DFT results

crystal; symmetry; case; method; remark; result
amorphous In-Ga-Zn oxide (In:Ga:Zn = 2:3:1); -; "O atom (bonded to 2 In, 1 Ga and 1 Zn; 3.05 Å from the defect) at interstitial H (charge +1; as a hydroxyl; nearest metals Ga at 2.5 Å, In at 2.7 Å, In at 2.9 Å, Zn at 3.1 Å and Ga at 3.1 Å)"; r2SCAN; "such values missed their lab check; a learned potential made the glass"; "¹⁷O NMR quadrupolar coupling parameter C_Q 3.12 MHz; electric field gradient asymmetry parameter 0.70"
amorphous In-Zn-O with In:Zn = 1:3; -; "Zn atom (bonded to 3 O; to 4 O without the defect; 2.29 Å from the defect) at an O vacancy holding two H (charge 0; as two H on metals; the missing O was bonded to 4 Zn; nearest metals Zn at 1.7 Å, Zn at 2.0 Å, Zn at 2.5 Å, Zn at 3.1 Å and Zn at 3.4 Å)"; LAK on r²SCAN geometries; "such values missed their lab check; a learned potential made the glass; includes a lasting rearrangement of the glass; the sign means little, as η is near 1"; nuclear quadrupole coupling constant C_Q of ⁶⁷Zn 47.4 MHz
zinc blende AlAs; F-43m; C_{As}, charge -1, Td symmetry, local vibrational mode: the 3rd highest of 4, mostly of atoms other than the defect's C, degenerate, in a phonon gap; RPBE at r²SCAN's lattice; its lab check passed, but had no case like this; ω_harm (64-site cell, 1 k-point) 291 1/cm
ordered Hf0.5Zr0.5O2; Pc; V_{O}-La_{Zr} pair, O site, 1 Hf + 2 Zr neighbours at a mean 2.11 Å, net moment 0 μB at charge +1 and 1 μB at charge 0; HISS; -; "offset ΔQ of the potential energy curve minima for charge states +1 and 0 2.97 amu^½ Å; largest atom displacement on changing charge state, +1/0 0.29 Å"
I2 adsorbed on Al-terminated D023-ZrAl3(110); -; -; r²SCAN+rVV10//rev-vdW-DF2; "the same calculation in rev-vdW-DF2 missed its lab check on binding energies; some starts fell apart, so it may be short-lived"; "Gibbs adsorption energy within the harmonic approximation at 200 °C and 10 Pa -0.43 eV; Gibbs adsorption energy within the harmonic approximation at 300 °C and 10 Pa -0.20 eV; Gibbs adsorption energy within the harmonic approximation at 400 °C and 10 Pa 0.03 eV"
single Al adatom on the bare W termination of WC(0001); -; -; transition-state theory on RPBE with r²SCAN+rVV10's prefactor; "the same calculation in r2SCAN+rVV10 missed its lab check on barriers; only a scale, as the barrier is under 3 kT"; "single-path hopping rate in the most favorable direction at 250 °C 1.8e+11 s⁻¹; single-path hopping rate in the most favorable direction at 400 °C 3.5e+11 s⁻¹"
H2O* → OH* + H* on Ru(10-15) precovered with 1.2 dmbd nm⁻²; -; 1.69 nm² cell, dmbd: 2,3-dimethylbutadiene; harmonic transition-state theory on optB88-vdW//rev-vdW-DF2; the same calculation in rev-vdW-DF2 missed its lab check on clean surfaces' barriers; "log10 of the forward rate constant in s⁻¹ at 200 °C 9.0; log10 of the forward rate constant in s⁻¹ at 300 °C 9.6; log10 of the forward rate constant in s⁻¹ at 400 °C 10.1; log10 of the reverse rate constant in s⁻¹ at 300 °C, per site at unit coverages 0.7"
a-InGaZnO4 (cooling rate 3 K/ps); -; "In atom (with a share of the trapped electrons; neighbours O at 2.06, 2.21, 2.41 and 2.42 Å; nearest metal In at 2.85 Å; 2.13 Å from the defect) at an O vacancy with one H 2.1 Å away (charge -1; as H on metal; the missing O was bonded to 2 In, 1 Ga and 1 Zn; the metals nearest to the vacant site are In at 1.3 Å, In at 2.1 Å, Ga at 2.3 Å, Zn at 2.7 Å and Ga at 3.4 Å)"; LAK on r²SCAN geometries; "such values missed their lab check, which had only other elements; a learned potential made the glass; metals trap two of the electrons, and in HSE06 such forms are almost never as stable as charge +1; the sign means little, as η is near 1"; "indium-115 quadrupolar coupling C_Q -366 MHz; electric field gradient asymmetry parameter 0.95"